First-principles data

orthorhombic ordered ZrHf2Se0.5S0.5 [Amm2, orthorhombic] by r2SCAN meta-GGA => mean bond length at the Se site for 9-fold coordination 2.808 angstrom